Formula, Symmetry, System, Functional, Result
ordered Hf0.5Zr0.5TaSi, I4mm, "(100) surface, 5.7 Å film", r2SCAN, mean nearest-neighbour (NN) spacing 2.688 Å; extent of the slab's atomic coordinates along the surface normal 3.970 Å; minimum distance between any two atoms 2.631 Å
Ir5Nb4V, P4/mmm, "(110) surface, 8.0 Å film", rev-vdW-DF2, workfunction 4.80 eV
CMo4N4Ta, P3m1, "neutral Ta antisite on the Mo site (Ta(Mo)) (site 1 of 4), 40-atom cell", LDA, density of states within about 0.4 eV of the Fermi energy 0.384 states/eV per atom
Au4Mg6Sr, P-6m2, "neutral vacancy on the Mg sublattice (V(Mg)) (12-fold site), 33-atom cell", rev-vdW-DF2, density of states within about 0.4 eV of the Fermi energy 0.416 states/eV per atom